| formula | space group | method | remark | top optical phonon [cm-1] |
|---|---|---|---|---|
| Sc2Ir3Zn | P-3m1 | DFT-PBEsol | without LO-TO splitting | 292 |
| Sc3RuGa2Al3 | P-62m | DFT-PBEsol | without LO-TO splitting | 381 |
| Hf2GaC | P6_3/mmc | DFT-PBEsol | without LO-TO splitting | 611 |
| CaLaSe2 | I41/amd | DFT-PBEsol | without LO-TO splitting | 206 |
| ZrS2Br2 | P-1 | rVV10 | without LO-TO splitting | 517 |
| CaScSe2 | R-3m | PET-MAD-S 1.6 (machine-learned potential) | without LO-TO splitting | 238 |
| ScCoBN | P4/nmm | DFT-PBEsol | without LO-TO splitting | 1031 |
| HfCrFeAl | F-43m | DFT-PBEsol | without LO-TO splitting | 321 |